{"compound": "MgCdSe2", "space_group": "P1", "method": "PBEsol", "remark": "doubtful", "εs": 10}
{"compound": "F3O3Rb3W", "space_group": "R3", "method": "PBEsol", "εs": 8}
{"compound": "CaZrPbO5", "space_group": "P-1", "system": "+1.2% uniaxial strain along [100]", "method": "PBEsol", "εs": 37}
{"compound": "In2N4ZnZr", "space_group": "I-4", "method": "PBEsol", "εs": 13}